First-principles data

Formula; Space group; Case; Functional; Remark; Result
CaMn5S6; C2/m; (100)-oriented surface, thickness t = 5.5 Å; DFT (PBE); not the ground state; "density of states within about 0.2 eV of the Fermi level 0.447 states/eV per atom; spin polarisation near the Fermi level -22.93 %; largest spin moment on one atom 3.722 μB"
indium; -; slab model of the (001) surface, thickness ≈ 7 Å, Fe substituted for the outermost In; DFT (PBE); doubtful; density of states within about 0.2 eV of the Fermi level 0.839 states/eV per atom
CuZnAsBr; R3m; -; PBE+D3(BJ); -; "density of states within about 0.2 eV of the Fermi level 0.247 states/eV per atom; mean Fermi velocity 6.752 10⁵ m/s"
WTiC2; R-3m; (10-10)-oriented surface, thickness t = 4.4 Å; DFT (PBE); -; density of states within about 0.2 eV of the Fermi level 0.447 states/eV per atom
TeSe; P4/mmm; (110)-oriented surface, thickness t = 14.3 Å; DFT (PBEsol); doubtful; density of states within about 0.2 eV of the Fermi level 0.661 states/eV per atom
hcp zinc; P63/mmc; (0001)-oriented surface, thickness t = 14.8 Å; PBE+D3(BJ); -; density of states within about 0.2 eV of the Fermi level 0.197 states/eV per atom
CuSnO2; P4mm; sheet, 1 layer; RPBE+D3; doubtful; density of states within about 0.2 eV of the Fermi level 0.246 states/eV per atom
Ti2PtNiSi2; P21/m; (010)-oriented surface, thickness t = 5.6 Å; DFT (PBE); -; density of states within about 0.2 eV of the Fermi level 1.004 states/eV per atom